tetragonal AuCTiZr₂ in No. 123 was studied in r2SCAN meta-GGA, where its avg. Bader charge (Zr) equals 1.67 e, its avg. Bader charge (Ti) equals 1.40 e, its avg. Bader charge (Au) equals -2.42 e and its avg. Bader charge (C) equals -2.33 e.

Sb3AsS6 in P21/m was studied in r2SCAN+rVV10, where its avg. Bader charge (Sb) equals 1.26 e, its avg. Bader charge (As) equals 0.90 e and its avg. Bader charge (S) equals -0.78 e.

tetragonal Nb₄RhTa₄ in No. 139 was studied in r2SCAN meta-GGA, where its avg. Bader charge (Ta) equals 0.22 e, its avg. Bader charge (Nb) equals 0.14 e and its avg. Bader charge (Rh) equals -1.44 e.

TlCeS2 in R-3m was studied in r2SCAN+rVV10, where its avg. Bader charge (Tl) equals 0.60 e, its avg. Bader charge (Ce) equals 1.87 e and its avg. Bader charge (S) equals -1.23 e.